Simulation summary

Formula; Symmetry; Theory; Result
monoclinic KNpCl5 (potassium neptunium chloride); C2/c; r²SCAN+rVV10; electron band mass 50.00 mₑ
orthorhombic RhAl6 intermetallic; Cmcm; r2SCAN; "bare Drude plasma energy 4.83 eV; smallest principal Drude plasma energy ħω_p 4.42 eV; lowest bulk plasmon energy 17.52 eV; Q_LSP (−ε′/ε″) at 633 nm 0.25; α_s (opaque sample) 30 %; visible transmittance T_vis at a film thickness of 10 nm 11 %"
tetragonal Li6Eu2P5 (lithium europium phosphide); I4/mmm; r2SCAN; absorptive part ε_2 of the interband dielectric function averaged from 800 to 2500 nm 6.1
monoclinic Sc3Hf2ZrN6 (scandium hafnium zirconium nitride); C2/m; r2SCAN; density of states at the Fermi level 0.23 per eV per atom
triclinic La3RhAg intermetallic; P-1; r2SCAN; "La–Rh nearest-neighbor distance 2.74 Å; Ag–Ag nearest-neighbor distance 2.93 Å"
orthorhombic BaY2PdSe4 (barium yttrium palladium selenide); Cmcm; r²SCAN+rVV10; "m_h* (∥ a) 0.54 mₑ; c-axis hole mass m_h,c 1.2 mₑ; hole mass along the b-axis 6.9 mₑ"
orthorhombic MoNi6Sb (molybdenum nickel antimonide); Pmm2; r2SCAN; "ω_p 3.14 eV; square root of the mean-square Fermi velocity 2.45 ×10⁵ m/s; ρ·λ 13.3 ×10⁻¹⁶ Ω m²; minimum plasma energy ħω_p 2.57 eV; maximum plasma frequency 3.73 eV; resistivity scaling figure of merit ρλ for the best axis 9.38 ×10⁻¹⁶ Ω m²"
monoclinic Y3In5S12 (yttrium indium sulfide); P21/m; r2SCAN; incompressibility K 62.8 GPa